Simulation summary

We ran r²SCAN on GeO8SiSn2 (space group Pmma, No. 51) and found that its calculated E_gap is 2.30 eV.
When ClISe8Ta2 (space group P1, No. 1) is calculated with r²SCAN+D3(BJ) (remark: doubtful: the cells may differ in a second way, such as a distortion that only some of them made, so their differences needn't come from the stated change), the calculated E_gap is 0.00 eV.
When Cl6In2Zr (space group P-31m, No. 162) (at 4.5 GPa) is calculated with HSE, the calculated E_gap is 1.96 eV.
We ran HSE06+D3(BJ) on Ag2Se3 (space group R-3m, No. 166) and found that its calculated E_gap is 0.00 eV.